Simulation summary

Q: What does r2SCAN give for cubic CuIn5S8 [F-43m]?
A: The static k value is 13.2.

Task: estimate the r²SCANh result for rhombohedral Bi6O8S [R-3].
Answer: static k value 31.0

Task: estimate the r²SCAN0 result for rhombohedral Ba3Lu4O9 [R3].
Answer: static k value 26.0

Q: What does r²SCANh give for trigonal Mg3As2?
A: The static k value is 21.7.

Task: estimate the r2SCAN result for trigonal GaAlN2 [P3m1].
Answer: static k value 9.0

Q: What does r²SCANh give for kesterite Cu2ZnSiS4?
A: The static k value is 8.3.

Q: What does HSEsol give for cubic InAl3Sb4 [P-43m]?
A: The static k value is 12.1.

Q: What does HSEsol give for Cd3ZnTe4 [P-43m]?
A: The static k value is 10.0.

Q: What does r²SCANh give for monoclinic Ca2Ti3O8 [C2/m]?
A: The static k value is 40.8.

Experiment gives HfO2 (orthorhombic ferroelectric, Pca21) a static permittivity of 30 (approximate value, polycrystalline film).
Task: estimate the PBE0 result for ferroelectric orthorhombic HfO2.
Answer: static k value 20.5

Q: What does r2SCAN give for tetragonal Al2GeS [I-42d]?
A: The static k value is 12.2.

Q: What does r²SCANh give for SrZr5O11 [P21/c]?
A: The static k value is 17.8.

Task: estimate the r2SCAN result for Cu2Ga2Se3S [C2].
Answer: static k value 11.3

Task: estimate the HSE06 result for rhombohedral Ca2Hf7O16 [R-3].
Answer: static k value 17.9

Q: What does r²SCAN+U, with HSE06's ε∞ give for tetragonal NiAs2O4 [P42/mbc]?
A: The static k value is 8.1.

When MgSiO3 (P21/c) is measured, the static permittivity is 6 (clinoenstatite).
Task: estimate the r2SCAN result for clinoenstatite (MgSiO3).
Answer: static k value 6.9